DFT results

Co3Ni4Ru3Y2 (space group P6/mmm), 1 + 1 superlattice
functional: PBEsol
spin polarisation in the vicinity of the Fermi level: -33.80 %
largest atomic spin magnetic moment: 1.411 Bohr magnetons

CoLa2Ni (space group P-6m2), 4 + 4 superlattice
functional: PBEsol
spin polarisation in the vicinity of the Fermi level: -9.55 %
largest atomic spin magnetic moment: 0.599 Bohr magnetons

Mn2Fe4SnSi (space group P4/mmm), 1 + 1 superlattice
functional: WC
remark: doubtful: the average over energy may be far from the value at the Fermi level itself, and can even change the other way
spin polarisation in the vicinity of the Fermi level: 61.43 %

Co4Ir (space group I4/m)
functional: PBEsol
spin polarisation in the vicinity of the Fermi level: -11.89 %
largest atomic spin magnetic moment: 1.222 Bohr magnetons

HfTiBr3Cl3 (space group P31m), 1 + 1 superlattice
functional: LDA
remark: doubtful: the k-mesh, or the interpolation on it, may be too coarse
spin polarisation in the vicinity of the Fermi level: 49.68 %
largest atomic spin magnetic moment: 0.517 Bohr magnetons

Ir2Co2SiGe (space group P4mm), 1 + 1 superlattice
functional: r²SCAN
spin polarisation in the vicinity of the Fermi level: -55.93 %
largest atomic spin magnetic moment: 1.414 Bohr magnetons

Ga2Mn2Se5, sheet, two layers, parallel, Se over Ga
functional: BEEF-vdW
remark: doubtful
spin polarisation in the vicinity of the Fermi level: 14.92 %

CoCr4Rh (space group Pmma), 2 + 2 superlattice
functional: r²SCAN
remark: doubtful
spin polarisation in the vicinity of the Fermi level: -3.06 %
largest atomic spin magnetic moment: 1.665 Bohr magnetons